With r²SCAN+rVV10, we obtain for one N2 molecule in amorphous TiSi2O6 (at one cell's bottleneck, in a ring of 2 Ti, 4 Si and 6 O atoms, centred 2.24 Å from the nearest atom of the undisturbed glass, closest contact N to O 2.55 Å, at the transition state) (remark: a learned potential made the glass; bonds of the glass change) a largest harmonic wavenumber of the guest species with the host immobilized of 2470 cm⁻¹, a harmonic wavenumber ν̃ of the 2nd highest guest mode in a rigid glass matrix of 280 cm⁻¹, a 3rd highest harmonic vibrational wavenumber of the guest in the rigid glass of 250 cm⁻¹, an ω_harm of the guest (4th highest mode, fixed host) of 210 cm⁻¹ and an ω_harm of the guest (5th highest mode, fixed host) of 140 cm⁻¹.